First-principles data

rhombohedral Al$_{2}$BiYO$_{6}$ (space group #146) by a fit to the RPA's screening (on r2SCAN's bands) => inverse range of the screening 1.45 Å⁻¹
orthorhombic Nb$_{2}$MgO$_{4}$ (space group #58) by a fit to the RPA's screening (on r2SCAN's bands) => inverse range of the screening 1.41 Å⁻¹
tetragonal MgGeSb$_{2}$ (space group #122) by a fit to the RPA's screening (on r2SCAN's bands) => inverse range of the screening 1.10 Å⁻¹
orthorhombic AlN (aluminium nitride) (space group #55) by a fit to the RPA's screening (on r2SCAN's bands) => inverse range of the screening 1.38 Å⁻¹
monoclinic In$_{2}$SeS (space group #9) by a fit to the RPA's screening (on r2SCAN's bands) => inverse range of the screening 1.20 Å⁻¹
SrB4S7 (space group Pmn21) by a fit to the RPA's screening (on r2SCAN's bands) => inverse range of the screening 1.35 Å⁻¹